First-principles data

When tetragonal Au2Pd6Sc (space group P42/mnm, No. 136) is calculated with r²SCAN, the principal component of the electric field gradient at the gold site is -9.28 ×10²¹ V/m² and the Au quadrupolar asymmetry parameter ηQ is 0.11.
We ran r²SCAN on orthorhombic PtRuFeTa (space group Pmmm, No. 47) and found that its principal component of the electric field gradient at the platinum site is 11.3 ×10²¹ V/m² and its Pt quadrupolar asymmetry parameter ηQ is 0.41.
When tetragonal IrTiLa (space group P4/nmm, No. 129) is calculated with r²SCAN, the principal component of the electric field gradient at the iridium site is 15.2 ×10²¹ V/m², the Ir quadrupolar asymmetry parameter ηQ is 0.00, the unsigned quadrupole coupling constant (QCC) of Ir is 301 MHz and the Ir NQR frequency ν_NQR (highest line) is 150 MHz.
We ran r²SCAN on Sc2Pt2Ga (space group C2/c) and found that its principal component of the electric field gradient at the platinum site is 34.5 ×10²¹ V/m² and its Pt quadrupolar asymmetry parameter ηQ is 0.67.
We ran r²SCAN on tetragonal Pt5TaTi4 (space group P4/mmm, No. 123) and found that its principal component of the electric field gradient at the tantalum site is 5.55 ×10²¹ V/m², its unsigned quadrupole coupling constant (QCC) of Ta is 426 MHz and its Ta NQR frequency ν_NQR (highest line) is 91.2 MHz.
When triclinic AuAgRbBr6 (space group P1, No. 1) is calculated with r2SCAN+rVV10, the principal component of the electric field gradient at the gold site is -2.90 ×10²¹ V/m², the Au quadrupolar asymmetry parameter ηQ is 0.60, the unsigned quadrupole coupling constant (QCC) of Au is 38.3 MHz and the Au NQR frequency ν_NQR (highest line) is 20.3 MHz.
We ran r²SCAN on tetragonal IrCo3La2Si4 (space group P-4m2, No. 115) and found that its principal component of the electric field gradient at the iridium site is -4.15 ×10²¹ V/m², its Ir quadrupolar asymmetry parameter ηQ is 0.94, its unsigned quadrupole coupling constant (QCC) of Ir is 81.8 MHz and its Ir NQR frequency ν_NQR (highest line) is 46.5 MHz.
We ran r²SCAN on monoclinic SnAu2Ca8 (space group C2/m, No. 12) and found that its principal component of the electric field gradient at the gold site is 7.94 ×10²¹ V/m², its Au quadrupolar asymmetry parameter ηQ is 0.58, its unsigned quadrupole coupling constant (QCC) of Au is 105 MHz and its Au NQR frequency ν_NQR (highest line) is 55.4 MHz.
We ran r²SCAN on tetragonal Ga2IrRu (space group P4/mmm, No. 123) and found that its principal component of the electric field gradient at the iridium site is 10.1 ×10²¹ V/m² and its Ir quadrupolar asymmetry parameter ηQ is 0.00.
We ran r²SCAN on hexagonal Ga3IrRhNiTi3 (space group P-6, No. 174) and found that its principal component of the electric field gradient at the iridium site is 24.6 ×10²¹ V/m² and its Ir quadrupolar asymmetry parameter ηQ is 0.00.
We ran r2SCAN+rVV10 on Rb4Au6Se3S2 (space group P31m) and found that its principal component of the electric field gradient at the gold site is -48.9 ×10²¹ V/m², its Au quadrupolar asymmetry parameter ηQ is 0.10, its unsigned quadrupole coupling constant (QCC) of Au is 647 MHz and its Au NQR frequency ν_NQR (highest line) is 324 MHz.
We ran r²SCAN on orthorhombic AuAg (space group Pmmn, No. 59) and found that its principal component of the electric field gradient at the gold site is 4.86 ×10²¹ V/m², its Au quadrupolar asymmetry parameter ηQ is 0.65, its unsigned quadrupole coupling constant (QCC) of Au is 64.2 MHz and its Au NQR frequency ν_NQR (highest line) is 34.3 MHz.